Calculated properties

Compound, Space group, System, Theory, Result
SmCoGa2, Cmmm, (131) surface, RPBE, energy of hydrogen adsorption with the revised Perdew–Burke–Ernzerhof (RPBE) functional -0.43 eV; energy of sulfur adsorption with the revised Perdew–Burke–Ernzerhof (RPBE) functional -1.99 eV; hydrogen adsorption energy minus sulfur adsorption energy calculated with the RPBE functional 1.56 eV
CaCu4P2, P42/mnm, "(211) surface, slab: large", RPBE, energy of hydrogen adsorption with the revised Perdew–Burke–Ernzerhof (RPBE) functional -0.403 eV